Calculated properties

Crystal; Symmetry; System; Functional; Result
Zn₅Se₄Te; I4/mmm, #139; -; PBEsol; energy of formation -0.34 eV/atom
Ti₃Sn; Pm-3m, #221; -; OFR2; energy of formation -0.29 eV/atom
Sn₂HfPbO₆; P4mm, #99; -; MACE-MPA-0 (machine-learned potential); energy of formation -2.09 eV/atom
NaLaTi2O6; P4/mmm; at 5 GPa; r2SCAN; volume 11.4 Å³/atom